orthorhombic Y2SbSe [Pmmn, no. 59] / r2SCAN / density: 5.83 g/cm³ / energy above competing phases: 9 meV/atom / cohesive energy: 5.04 eV/atom / states at Fermi level: 0.35 per eV per atom
monoclinic SrGe7N10 [Pc, no. 7] / r2SCAN / density: 4.88 g/cm³ / energy above competing phases: 35 meV/atom / cohesive energy: 4.53 eV/atom
cubic Zr4Ru7Ge6 [Im-3m, no. 229] / r2SCAN / density: 9.29 g/cm³ / energy above competing phases: -10 meV/atom / cohesive energy: 5.98 eV/atom
Co3Ni2 [R-3m] / r2SCAN / density: 9.17 g/cm³ / energy above competing phases: 31 meV/atom / cohesive energy: 4.69 eV/atom / states at Fermi level: 0.89 per eV per atom
cubic NaCaRhH6 [F-43m, no. 216] / r2SCAN / density: 3.11 g/cm³ / energy above competing phases: -54 meV/atom / cohesive energy: 3.09 eV/atom
orthorhombic Ba3Hg8Sn3 [Immm, no. 71] / r2SCAN / density: 9.72 g/cm³ / energy above competing phases: 40 meV/atom / cohesive energy: 1.84 eV/atom / states at Fermi level: 0.42 per eV per atom
monoclinic Na2GeSe3 [P21/c, no. 14] / r2SCAN+rVV10 / density: 3.80 g/cm³ / energy above competing phases: -7 meV/atom / cohesive energy: 3.30 eV/atom; vs experimental value: Na2GeSe3 (monoclinic, second modification): density 3.76 g/cm³ (experimental density)
stannite CuZn2GaS4 / r2SCAN+rVV10 / density: 4.31 g/cm³ / energy above competing phases: 3 meV/atom / cohesive energy: 3.68 eV/atom
trigonal V2Os3Al [P-3m1, no. 164] / r2SCAN / density: 14.36 g/cm³ / energy above competing phases: 8 meV/atom / cohesive energy: 6.70 eV/atom / states at Fermi level: 0.63 per eV per atom
triclinic Pb15Tm8GeSb8O48 [P1, no. 1] / r2SCANh / density: 9.28 g/cm³ / energy above competing phases: 46 meV/atom
Cd3BeSe4 [I-42m] / r2SCAN+rVV10 / density: 5.50 g/cm³ / energy above competing phases: 20 meV/atom / cohesive energy: 3.10 eV/atom
Pt2InSb [P-6m2] / r2SCAN / density: 12.76 g/cm³ / energy above competing phases: -1 meV/atom / cohesive energy: 4.65 eV/atom / states at Fermi level: 0.36 per eV per atom